Simulation summary

With r2SCAN, we obtain for rutile GeO2 (P42/mnm) doped with Si on 4.17% of the Ge sites (1.5×10²¹ cm⁻³) (periodically doped with neutral impurities, r2SCAN cell parameters from before doping, excluding SOC) (remark: the same calculation in HSE06 missed its lab check) a computed doped-minus-undoped band gap difference using the host-like band edges of 0.002 eV.